Computed values

crystal; space group; case; method; result
FeMnPtAu₅; #25; -; PET-OMat-S (machine-learned potential); "Voigt–Reuss–Hill shear modulus 24.82 GPa; aggregate Young's modulus Y (VRH) 70.13 GPa; Hill-averaged Poisson ratio 0.413; longitudinal wave velocity of the polycrystalline aggregate 3.222 km s⁻¹; polycrystalline shear wave velocity 1.241 km s⁻¹; θD from the mean sound velocity 164.2 K"
Ba2TiSnO6; Fm-3m; -1.5% biaxial strain in the (001) plane; SevenNet-l3i5 (machine-learned potential); mean atomic volume 14 Å3/atom
Ba₂MnZn₂As₂O₂; #139; spin-unpolarized; PBEsol; calculated band gap 0.0 eV
Cu₃ZnTe₄; #215; -; r²SCAN; mean atomic volume 24 Å3/atom